Task: estimate the GGA-PBEsol result for BaNi3Si [P4/nmm] (using the BaAu3Si cell parameters).
Answer: c44 20.68 GPa and largest single-site spin moment (m_max) 0.180 Bohr magnetons

Task: estimate the GGA-PBEsol result for BaAl2ZrO6 [R-3] (remark: without LO-TO splitting).
Answer: highest Γ-point phonon frequency 640 cm⁻¹

Q: What does r²SCAN give for WNi7 [P-6m2] (+1.5% uniaxial strain along [1-100])?
A: The cell length a is 5.061 angstrom, the cell length c is 4.052 angstrom, the density is 11.10 g cm⁻³, the mean nearest-neighbour (NN) spacing is 2.472 angstrom, the shortest Ni–neighbor distance in the first coordination shell is 2.447 angstrom and the maximum first-shell bond length around nickel is 2.579 angstrom.

Task: estimate the r²SCAN result for FePt3Ni2 [P1] (ordered Cm structure).
Answer: density 15.54 g cm⁻³ and mean nearest-neighbour (NN) spacing 2.561 angstrom

Q: What does r²SCAN give for LiCuAlGaSe4 [Ama2] (remark: doubtful: it includes the strain energy of another functional's geometry)?
A: The formation enthalpy is -0.90 eV per atom.

Task: estimate the r²SCAN result for Cd2ZnS2Se [P3m1] (under 3 GPa pressure).
Answer: effective mass of electrons 0.15 m_e

Task: estimate the MACE-MPA-0 (machine-learned potential) result for Nb2CrMo [P4/mmm].
Answer: lowest ω_opt(Γ) (< 0 if imaginary) 165.9 cm⁻¹

Q: What does PBEsol+DMFT give for HfMoSn2S8 [C2/m]?
A: The calculated E_gap is 0.00 eV.

Q: What does r2SCAN+rVV10 give for CSe2 [P-3m1]?
A: The DOS within ~0.2 eV of EF is 0.562 states/eV per atom, the avg. Fermi velocity vF is 6.303 10⁵ m/s and the relative energy vs. the Cmce polymorph is 764.9 meV atom⁻¹.

Q: What does HSE give for ScHf2N3 [P-3m1]?
A: The DOS within ~0.2 eV of EF is 0.205 states/eV per atom.

Task: estimate the r2SCAN+D3(BJ) result for Zr2NbSnS8 [P2/m].
Answer: avg. NN distance at the Zr site (6 neighbors) 2.563 angstrom

Task: estimate the MACE-MPA-0 (machine-learned potential) result for Ba2CaWO6 [Fm-3m].
Answer: Voigt–Reuss–Hill shear modulus 60.40 GPa, aggregate Young's modulus Y (VRH) 152.6 GPa, c11 205.1 GPa, c12 58.75 GPa, c44 53.12 GPa and ν_VRH 0.263

Task: estimate the GGA-PBEsol result for Pt2AgCu3Al2 [R3m].
Answer: formation enthalpy -0.40 eV per atom

Task: estimate the r²SCAN result for InPbSb [P6_3mc] (-3% equibiaxial strain in (0001)).
Answer: DOS within ~0.2 eV of EF 0.369 states/eV per atom, strain energy 11.81 meV atom⁻¹ and mean in-plane normal stress in the tension-positive convention -2.100 GPa

Task: estimate the mBEEF result for CrCoGe [P6_3/mmc].
Answer: DOS within ~0.2 eV of EF 0.512 states/eV per atom, spin polarization near EF 35.17 % and largest single-site spin moment (m_max) 2.915 Bohr magnetons

Q: What does r2SCAN+SOC give for Nb7Ru [Im-3m] (under uniaxial strain of +3% in the [001] direction)?
A: The DOS within ~0.2 eV of EF is 1.052 states/eV per atom, the strain energy is 9.384 meV atom⁻¹ and the uniaxial tensile stress (negative in compression) is 6.065 GPa.

Q: What does r²SCAN give for GdAu2Mg [Fm-3m]?
A: The c12 is 73.81 GPa, the c44 is 2.73 GPa, the largest single-site spin moment (m_max) is 7.137 Bohr magnetons, the ν_VRH is 0.459, the polycrystalline longitudinal sound velocity is 2.941 km s⁻¹ and the polycrystalline shear wave velocity is 0.806 km s⁻¹.

Q: What does rVV10 give for AgPbOBr [P4/nmm]?
A: The calculated E_gap is 0.00 eV.

Task: estimate the GGA-PBEsol result for EuHCl [P4/nmm] (+1% uniaxial strain along [110]).
Answer: V/N 17.4 A^3/atom

Q: What does PBEsol+SOC give for MgMnBr6 [P312]?
A: The largest single-site spin moment (m_max) is 2.873 Bohr magnetons and the maximum absolute site-resolved orbital moment m_orb is 0.047 Bohr magnetons.

Q: What does GGA-PBEsol give for Ba4SbTe2I [I4/mmm]?
A: The hole conductivity effective mass (directional harmonic mean) is 0.321 m_e, the Voigt–Reuss–Hill shear modulus is 16.00 GPa, the aggregate Young's modulus Y (VRH) is 40.42 GPa, the c11 is 74.63 GPa and the c12 is 7.20 GPa.

Task: estimate the r²SCAN result for MoWGe4 [Cmmm] (under 4 GPa pressure).
Answer: cell length a 4.664 angstrom, unit-cell parameter b 8.132 angstrom, cell length c 4.666 angstrom, density 10.70 g cm⁻³, mean nearest-neighbour (NN) spacing 2.655 angstrom and shortest W–neighbor distance in the first coordination shell 2.679 angstrom

Q: What does PET-OMat-S (machine-learned potential) give for Pd5Al3 [Cmmm]?
A: The compression modulus is 156 GPa.

Task: estimate the HSE06+D3(BJ) result for C16H16N2Se4 [P-1] (using the C16H16N2S4 cell parameters).
Answer: calculated E_gap 2.08 eV